Calculated properties

r²SCAN+U predicts that CdCoTc2O6 (R3, No. 146) has an enthalpy of formation of -1.55 eV/atom. r2SCAN predicts that TiMoSn (P63/mmc) has an enthalpy of formation of -0.08 eV/atom. r²SCAN+rVV10 gives Mo3TlSb3 (P6_3/m, No. 176) (nonmagnetic calculation) an enthalpy of formation of 0.13 eV/atom. In the lab, CsPF6 (Fm-3m) shows a formation enthalpy of -2379 kJ/mol (298 K). PBE predicts that cesium hexafluorophosphate (R-3m, No. 166) has an enthalpy of formation of -2.80 eV/atom. r²SCAN+U predicts that Sr2NiTaO6 (C2/c, No. 15) has an enthalpy of formation of -2.79 eV/atom. PBE gives BaYFe2O5 (P4/mmm, No. 123) an enthalpy of formation of -2.20 eV/atom. r²SCAN+U predicts that KCrO2 (Fd-3m) has an enthalpy of formation of -1.97 eV/atom. r2SCAN gives KCu2F5 (Pmc2_1, No. 26) an enthalpy of formation of -2.09 eV/atom. PBE gives Ba3Zn2As4 (C2/m) an enthalpy of formation of -0.88 eV/atom. r2SCAN gives Na2Pd2O3 (P2_1/m, No. 11) an enthalpy of formation of -1.01 eV/atom. PBE gives Sr2ScO4 (I4/mmm, No. 139) an enthalpy of formation of -2.76 eV/atom. r2SCAN gives AuAc3O6 (P2/m, No. 10) an enthalpy of formation of -2.87 eV/atom. Experiment gives GeSe (Pnma) a formation enthalpy of -50.3 kJ/mol (298.15 K). r²SCAN+rVV10 gives orthorhombic germanium monoselenide an enthalpy of formation of -0.21 eV/atom. r2SCAN predicts that MgMnNbVO6 (R3) has an enthalpy of formation of -2.68 eV/atom. r²SCAN+rVV10 predicts that BaMgS2 (Cmcm, No. 63) has an enthalpy of formation of -2.05 eV/atom. r2SCAN gives KTe (I4/mcm) an enthalpy of formation of -1.00 eV/atom. PBE predicts that Hf3Ta2Pt3 (P6_3/mcm, No. 193) has an enthalpy of formation of -0.77 eV/atom. r2SCAN predicts that Mn2NiZnC (P4/mmm, No. 123) has an enthalpy of formation of -0.10 eV/atom. r²SCAN+U predicts that Fe4F11 (P1, No. 1) has an enthalpy of formation of -2.55 eV/atom. HSE06 gives beta-Fe2O(PO4) an enthalpy of formation of -2.05 eV/atom. r²SCAN+rVV10 gives Zn2SeS (P-4m2, No. 115) an enthalpy of formation of -0.89 eV/atom. r²SCAN+rVV10 predicts that Cs2NaLuF6 (Fm-3m, No. 225) has an enthalpy of formation of -3.64 eV/atom. r2SCAN predicts that lithium scandium tetrafluoride (Cccm, No. 66) has an enthalpy of formation of -3.87 eV/atom. r2SCAN gives LiGaSiTe4 (I-4, No. 82) an enthalpy of formation of -0.42 eV/atom.